First-principles data

Crystal, Case, Method, Remark, "Log10 of the equilibrium fractional coverage by the intact molecule, ignoring reactions (250 °C)"
bare Co(0001), "H2 adsorbed on a full inhibitor layer of bis(dimethylamino)dimethylsilane (bound by SiMe2(NMe2)2 → SiC6H17N2* + ½ H2; 0.7 per nm²), 1.47 nm² cell, gas at 10 Pa", transition-state theory on optB88-vdW//r2SCAN+rVV10, r2SCAN+rVV10 missed its lab check on layers' densities and losses; includes a rearrangement of the surface, -9.7